Calculated properties

[HSE06@PBE] SnO (space group Pmn21), sheet, thickness 1 layer: computed minimum direct band gap = 3.651 eV [measured: bulk SnO (P4/nmm): smallest direct gap 2.5 eV]
[r2SCAN meta-GGA] BaSrZn2O2S2 (space group Amm2), (010) facet, 5.8-Å-thick slab: CBM depth below vacuum = 2.49 eV
[GGA-PBE] ordered PdGe0.5Si0.5 (space group Pmn21), (100) facet, 3.5-Å-thick slab: work function Φ = 4.55 eV
[r2SCAN meta-GGA] TiNbCN (space group R3m), (11-20) facet, 9.2-Å-thick slab (remark: doubtful): density of states within about 0.2 eV of the Fermi energy = 0.307 states/eV per atom
[revTPSS] ordered MoS1.5Se0.5 (space group P3m1), neutral S on the Mo site (S_{Mo}) (next to 6 S), 24-atom cell, μi = μi(pure element) (remark: doubtful: it includes the strain energy of another functional's geometry): ΔEf = 6.56 eV
[DFT-LDA] Al5PAs3Sb (space group Cm) (remark: doubtful): conduction-band effective mass = 0.34 mₑ
[HSE06@PBE] Ga3P2As (space group I-4m2), (100) surface, 3.9 Å film: valence band maximum below the vacuum level = 5.72 eV
[GGA-PBEsol] PdPt2Co3O6 (space group C2/m), (010) surface, 4.2 Å film: surface energy γ = 1.81 J m-2